β-Si3N4(0001) with 6.0 NH2/nm² and 6.0 NH/nm², band of the bend of NH bonded to Mo and N (mixed with the motion of the slab's own bonds; the lower in wavenumber of 2 such; 2 modes per cell) at the reacting site after the step N-MoF5* + N2H4 → N-MoF4(NHNH2)* + HF (earlier: MoF6 binds at N-H and loses F as HF; one surface proton had also moved), 1.5 nm² cell | PBEsol (remark: not checked against measurements; the product may have lower forms; less sure, as it couples to atoms that were held; rough, from few k-points) | in-plane IR intensity per cell (x + y): 53 km/mol
I-covered Si(111) at 11.7 I atoms/nm², starting from the clean (2×2) reconstruction with adatoms and rest atoms, 1.53 nm² cell | HSE06//r2SCAN+rVV10 (remark: a rebuilt layer, which a real surface needn't reach; r2SCAN+rVV10 missed its lab check on level shifts) | valence band edge of the top half of the slab, referenced to the vacuum level: -5.98 eV | conduction band edge of the slab's upper half on the absolute (vacuum) scale: -4.98 eV
GaN, Mn_Ga-F_N, charge +2, Cs symmetry | HSE06 at r2SCAN's lattice | average F–Ga bond length over 3 bonds to the defect F: 2.177 angstrom
BaF2 (Fm-3m, cubic), fluorite-type structure, in tension along [100], other stresses relaxed | r2SCAN | spacing of the F-F neighbours stretched most by the load at 0% strain in tension: 3.097 angstrom | spacing of the F-F neighbours stretched most by the load at 1% strain in tension: 3.128 angstrom | spacing of the F-F neighbours stretched most by the load at 2.5% strain in tension: 3.175 angstrom | spacing of the F-F neighbours stretched most by the load at 5% strain in tension: 3.252 angstrom | spacing of the F-F neighbours stretched most by the load at 7.5% strain in tension: 3.330 angstrom | spacing of the F-F neighbours stretched most by the load at 10% strain in tension: 3.407 angstrom
step in which adsorbed MoCl4 and adsorbed SiH3 react to give adsorbed MoCl3 and adsorbed SiH3Cl on Si-terminated Mo5Si3(110) | optB88-vdW//rev-vdW-DF2 (remark: this method puts whole depositions too far uphill; a bond is so stretched that an adsorbate may be little more than its pieces) | surface reaction energy ΔE, each adsorbate in its own cell: -0.44 eV
amorphous In-Ga mixed oxide with a molar In-to-Ga ratio of 2:1, In atom (with a share of the trapped electrons; neighbours O at 2.12, 2.16, 2.24 and 2.29 Å; nearest metal In at 3.07 Å; 1.69 Å from the defect) at an O vacancy (charge 0; the missing O was bonded to 4 In; nearest metals In at 1.7 Å, In at 1.9 Å, In at 2.3 Å, In at 2.4 Å and Ga at 3.5 Å) | HSE06 ΔSCF on r2SCAN geometries (remark: not checked against measurements; a learned potential made the glass; it may ionize in a larger cell) | ΔEB(In 3d) with respect to the pristine-film In average: -0.17 eV
dissociation of adsorbed Si2H6 into 2 SiH3* on Si-terminated tetragonal MoSi2(112) precovered with 16.9 F atoms nm⁻², 1.24 nm² cell | harmonic transition-state theory on RPBE//rev-vdW-DF2 (remark: the layer has a lower arrangement that the search missed; the surface itself rearranges; the layer rearranges into a higher form than its reference, and a lower one may exist; may include a further rebuilding of the surface; only an estimate, as no saddle converged) | log₁₀ of the reaction probability per gas-surface collision at 300 °C, without blocking by the layer: -39.9
amorphous 3:1:1 indium-gallium-zinc oxide, O atom (bonded to 1 In, 1 Ga and 1 Zn; to 3 In and 1 Ga without the defect; 3.30 Å from the defect) at interstitial H (charge -1; as a hydroxyl; nearest metals Ga at 2.4 Å, Ga at 2.4 Å, In at 3.0 Å, In at 3.0 Å and Zn at 3.3 Å) | LAK on r2SCAN geometries (remark: such values missed their lab check; a learned potential made the glass; metals trap two of the electrons, and in HSE06 such forms are almost never as stable as charge +1; includes a lasting rearrangement of the glass) | ¹⁷O C_Q: 5.16 MHz